Simulation summary

* nitrogen outdiffusion at the aluminum (111) surface, 2.0 nitrogen atoms per square nanometer, reaching the best surface site from the best buried site no deeper than 2.15 Å: r2SCAN+rVV10 on rescaled rev-vdW-DF2 geometries (remark: a lower route may have been missed) ZPE-uncorrected overall barrier 1.14 eV
* rock-salt MgO, hydrogen at an interstitial site (H(i)), defect charge -1, concentration 1e20 cm⁻³, carrier-phonon scattering not included: r2SCAN + T-matrix and Boltzmann transport (remark: this method missed its lab check on dopants that give free carriers; the defect's scattering is probably a little low) mean phonon relaxation rate due to defect scattering at 2 THz 8.4 ns⁻¹, mean phonon relaxation rate due to defect scattering at 3 THz 51 ns⁻¹, mean phonon relaxation rate due to defect scattering at 4 THz 150 ns⁻¹, mean phonon relaxation rate due to defect scattering at 6 THz 300 ns⁻¹, mean phonon relaxation rate due to defect scattering at 8 THz 150 ns⁻¹, mean phonon relaxation rate due to defect scattering at 12 THz 150 ns⁻¹
* non-crystalline In–Ga–Zn oxide with [In]:[Ga]:[Zn] = 4:2:3, In atom (with a share of the trapped electrons; neighbours O at 2.11, 2.11 and 2.23 Å; nearest metal In at 2.80 Å; 2.76 Å from the defect) at interstitial H (charge -1; as a hydroxyl; nearest metals In at 2.6 Å, In at 2.7 Å, In at 2.8 Å, In at 2.8 Å and Zn at 3.1 Å): HSE06 on r2SCAN geometries (remark: such values missed their lab check, which had only other elements; a learned potential made the glass; it may ionize in a larger cell; metals trap two of the electrons, and in HSE06 such forms are almost never as stable as charge +1; includes a lasting rearrangement of the glass) indium-115 quadrupolar coupling C_Q -351 MHz, η (EFG) 0.61
* wurtzite ZnO, vacancy-vacancy pair (V(O)–V(O)), minimum-energy configuration at every charge state: r2SCAN (remark: not checked against measurements) lowest eigenvalue of the elastic dipole tensor in charge state +2, with the Fermi level at the VBM (positive for lattice expansion) 2.1 eV, elastic dipole P_mid (intermediate eigenvalue, positive for outward expansion of the crystal), charge +2, E_F = VBM 4.3 eV, highest principal component of the elastic dipole tensor, P_max (charge state +2, Fermi level at the valence band maximum, positive for expansion of the host) 7.6 eV
* cubic diamond (C), substitutional selenium dopant (Se(C)): DD-RSH-CAM shortest Se–C bond length, q = +2 1.77 Å, Se off-site displacement, q = +2 0.01 Å, shortest Se–C bond length, q = +1 1.78 Å, Se off-site displacement, q = +1 0.12 Å, shortest Se–C bond length, q = 0 1.81 Å, Se off-site displacement, q = 0 0.22 Å
* a free-standing (001) film of 6 cation layers cut from polar orthorhombic (Pca21) ZrO2, polar axis c, with 2 HCl taken up on each face per 27 Å² cell, faces named by its polarization as cut: HSE06 on r2SCAN+rVV10 geometries (remark: not checked against measurements) relative energy of the parent bulk polymorph, referenced to bulk monoclinic P21/c 62.7 meV per cation
* amorphous Si3N4 with 4.3 NH2 and 4.3 NH per nm², with adsorbed C2H6, adsorbed as the whole molecule, 0.86 per square nanometre: rev-vdW-DF2//r2SCAN+rVV10 (remark: not checked against measurements; one small patch, and a learned potential made the glass; the surface is metastable, as it has a lower form) adsorption energy E_ads (negative = exothermic) -0.26 eV
* the reaction 2 NiCp2(g) + 3/2 SiH3Cl(g) → Ni2Si(s) + 4 CpH(g) + 1/2 SiHCl3(g): ωB97M-V with measured sublimation enthalpies and rev-vdW-DF2's formation energy of the solid (remark: this method missed its lab check) reaction enthalpy at 298 K -3.42 eV
* Cu (No. 225), atomic sulfur adsorbed on the (111) surface, unreconstructed (557) vicinal, 12.4 Å wide terraces bounded by close-packed A steps (square microfacets), S in mid-terrace hcp hollows with 3 bonds to terrace Cu, adsorbates 7.6 Å apart parallel to the steps: PBEsol (remark: converged only to about 0.04 eV) work-function shift Δφ with respect to the clean surface 0.18 eV
* gas-phase reaction BBr2 → BBr + Br: a collision-limit estimate on CCSD(T)//PBE0-D3(BJ) (remark: not checked against measurements) upper limit of log10 k∞ (k∞ in s⁻¹) at 200 °C -13.1, upper limit of log10 k∞ (k∞ in s⁻¹) at 300 °C -8.1, upper limit of log10 k∞ (k∞ in s⁻¹) at 400 °C -4.7
* wurtzite AlN with Zn on 25% of the cation sites and Ti on 25% of the cation sites, stress-free, one quasi-random Al24Zn12Ti12N48 cell: LDA clamped static relative permittivity perpendicular to the c axis 11.36, ε_33^S (static) 13.96
* C_O in free-standing monolayer BiOCl: r2SCAN+rVV10 (remark: such values missed their lab check) (2−/2+) thermodynamic transition level above the valence band edge 1.69 eV, (2−/2+) thermodynamic transition level below the conduction band edge 1.50 eV, position of the +2/-2 defect transition level relative to E_vac -6.02 eV
* amorphous In-Ga-Zn oxide (In:Ga:Zn = 4:1:1), In atom (bonded to 5 O; to 6 O without the defect; 2.27 Å from the defect) at an O vacancy (charge 0; the missing O was bonded to 3 In and 1 Ga; nearest metals Ga at 1.5 Å, In at 1.8 Å, In at 2.3 Å, In at 2.8 Å and In at 3.8 Å): HSE06 on r2SCAN geometries (remark: such values missed their lab check, which had only other elements; a learned potential made the glass) indium-115 quadrupolar coupling C_Q -116 MHz
* P on Ti's site in amorphous TiN, mean over sites: r2SCAN (remark: not checked against measurements; a learned potential made the glass) energy of substitution with P and Ti chemical potentials taken from the bulk elements 3.84 eV
* a-HfO2 with an OH site density of 6.7 sites/nm², HfCl4 adsorbed on a full inhibitor layer of 3-hexyne (bound by hexyne + H* → C6H11*; 2.5 per nm²), 1.19 nm² slab cell, gas phase at 10 Pa: transition-state theory on r2SCAN+rVV10 (remark: not checked against measurements; one patch of a glass that a learned potential made; with estimated vibrations) log₁₀ of the equilibrium fractional surface coverage of the undissociated molecule at 250 °C, reactions excluded 0.0
* Σ3 asymmetric tilt GB in fcc Au, (22-1) plane of one grain facing (001) of the other, tilt axis [1-10]: PBEsol (remark: not checked against measurements) W_sep 1.95 J/m²